First-principles data

[HSE] KLi2YF6 (No. 225) (remark: without LO-TO splitting): top optical phonon = 547 cm-1